compound	space group	case	functional	remark	result
PtBr2I2	Cmmm	-	r2SCAN+D3(BJ)	-	harmonic mean of the directional hole effective masses 0.961 m_e
Ba2Cu2Cd2O5	C2/m	-	r2SCAN+D3(BJ)-ATM	-	harmonic mean of the directional hole effective masses 2.311 m_e
K2TiWN4	I-4	-	r2SCAN+SOC	-	harmonic mean of the directional hole effective masses 0.898 m_e
CaTaNO2	P4mm	-	DFT-HSE06	doubtful	harmonic mean of the directional hole effective masses 0.712 m_e
AsNO	I212121	lattice fixed to that of PNO	r2SCAN+D3(BJ)	-	harmonic mean of the directional hole effective masses 1.727 m_e
C6H2B2Cl2Se4	P-1	-	rVV10	doubtful	harmonic mean of the directional hole effective masses 2.803 m_e
Ag3AsSe3	R3c	-	DFT-r2SCAN	-	harmonic mean of the directional hole effective masses 0.467 m_e
Li2MgCdAs2	P-4m2	-	DFT-r2SCAN	-	harmonic mean of the directional hole effective masses 0.230 m_e; G_VRH 37.22 GPa; Young's modulus (Voigt–Reuss–Hill average) 90.05 GPa; elastic constant C11 103.4 GPa; elastic constant C12 23.79 GPa
cotunnite-type cadmium fluoride	-	ε_biax = +1% in the (010) plane	DFT-PBEsol	doubtful	harmonic mean of the directional hole effective masses 5.434 m_e
Li4UO5	I4/m	-	DFT-PBEsol	doubtful	harmonic mean of the directional hole effective masses 4.011 m_e
strontium stannate	Imma	+1.2% strain applied along the [010] axis	DFT-HSE06	doubtful	harmonic mean of the directional hole effective masses 1.595 m_e
Na4GaBr5	C2/m	-	DFT-r2SCAN	-	harmonic mean of the directional hole effective masses 1.544 m_e
Be2Cd2Se3Te	C2	-	GLLB-SC	-	harmonic mean of the directional hole effective masses 0.318 m_e
C8H18N2O4	C2/m	at 4 GPa	GLLB-SC	-	harmonic mean of the directional hole effective masses 1.503 m_e
C3H5N9	P-1	ε_biax = +2% in the (001) plane	DFT-r2SCAN	-	harmonic mean of the directional hole effective masses 5.694 m_e
InBi3STe5	Cm	-	r2SCAN+rVV10	-	harmonic mean of the directional hole effective masses 0.706 m_e; G_VRH 14.85 GPa; Young's modulus (Voigt–Reuss–Hill average) 36.88 GPa; Poisson's ratio (Hill) 0.242
InNiF3	Pm-3m	-	PBEsol+U	-	harmonic mean of the directional hole effective masses 1.423 m_e; max. Γ phonon freq. (computed cell) 482.5 cm-1; largest on-site spin moment 1.764 μB
Ga4B3P7	R3	-	DFT-PBEsol	-	harmonic mean of the directional hole effective masses 0.296 m_e
Zn2Cd2SeTe3	Amm2	-	BLYP	-	harmonic mean of the directional hole effective masses 0.136 m_e
nitrogen	P63/mmc	biaxially strained by +2% in the (0001) plane, cell otherwise fixed	rev-vdW-DF2	doubtful	harmonic mean of the directional hole effective masses 3.416 m_e
Li2PbF6	R3	-	DFT-r2SCAN	doubtful	harmonic mean of the directional hole effective masses 5.198 m_e
Ag2ZnSiSSe3	Cm	ε_biax = +2.4% in the (001) plane	DFT-r2SCAN	doubtful	harmonic mean of the directional hole effective masses 0.530 m_e
TiSi2O6	C2	+1.2% strain applied along the [010] axis	rSCAN	-	harmonic mean of the directional hole effective masses 2.816 m_e
InAl3P3Sb	Pmm2	-1% strain applied along the [001] axis	rev-vdW-DF2	-	harmonic mean of the directional hole effective masses 0.250 m_e